DFT results

the reaction AlH(CH3)2Cl* → Al(CH3)2Cl* + H* on Al/Ir-terminated IrAl(110) by r²SCAN+rVV10//rev-vdW-DF2 (remark: the same calculation in rev-vdW-DF2 missed its lab check; a bond is so stretched that an adsorbate may be little more than its pieces) -> activation barrier from the adsorbed reactant 0.15 eV
RhO(CH₂CHCH₂)* dissociation into RhO* and CH₂CHCH₂* on Rh(111) by optB88-vdW//rev-vdW-DF2 (remark: the same calculation in rev-vdW-DF2 missed its lab check) -> activation barrier from the adsorbed reactant 0.67 eV
*HCOOH → *CHOH + *O over Ni(111) by rev-vdW-DF2 (remark: this method missed its lab check) -> activation barrier from the adsorbed reactant 1.05 eV, energy of the transition state relative to the gas-phase reactant 0.39 eV
*CCHCH₂CCCH₂CHC → *CCHCH₂CCCHCHC + *H over Ir(211) by RPBE//rev-vdW-DF2 -> activation barrier from the adsorbed reactant 0.47 eV